DFT results

When NaBaCoH6 in F-43m, no. 216 is calculated with PBEsol, the magnetic moment is 0.00 μB per atom.

When half-Heusler HfRhSb is calculated with r2SCAN, the magnetic moment is 0.00 μB per atom.

We ran r2SCAN on CsLiHfSe3 in Cmcm, no. 63 and found that its magnetic moment is 0.00 μB per atom.

We ran r2SCAN+rVV10 on LiBI4 in I-4 and found that its magnetic moment is 0.00 μB per atom.